{"formula": "monoclinic RbSc5Te8", "sg": "C2/m, No. 12", "xc": "hybrid DFT (HSE06)", "calculated minimum direct band gap [eV]": 1.23, "calculated electronic band gap Eg with SOC included [eV]": 0.77, "density ρ [g cm⁻³]": 4.94, "E_hull (compound itself excluded from the hull) [meV per atom]": -8}
{"formula": "MgNi3B2", "sg": "Cccm", "xc": "DFT (r2SCAN)", "density ρ [g cm⁻³]": 6.22, "E_hull (compound itself excluded from the hull) [meV per atom]": 22, "atomisation energy per atom [eV atom⁻¹]": 5.05, "total density of states (TDOS) at EF [per eV per atom]": 0.33}